Calculated properties

Task: estimate the r2SCAN on HSE06 geometries result for N on B's site in h-BN (P63/mmc) (at the measured lattice, charge -1, spin 1/2, about Cs symmetry, nucleus: B with 3 N at 1.42 to 1.45 Å, 5.25 Å from the atom with the most spin, mean of 2 alike) (remark: a lower, rearranged state exists; in a test radical the isotropic part was over 25% off the all-electron value).
Answer: isotropic ¹¹B hyperfine coupling a 1.23 MHz and axial ¹¹B hyperfine coupling b (A∥ = a + 2b) 0.29 MHz